Calculated properties

[rev-vdW-DF2] Ta in place of one Co atom 4.1 Å below the Al/Co-terminated CoAl(110) surface (remark: run without spin, though it may be magnetic): height of the tantalum atom over the uppermost atoms of the pristine surface = -3.94 Å, off-centre displacement of the tantalum atom = 0.20 Å, nearest Ta–Co separation = 2.60 Å, nearest Ta–Al separation = 2.61 Å, Bader charge on Ta = -0.27 e, max. host atom displacement = 0.32 Å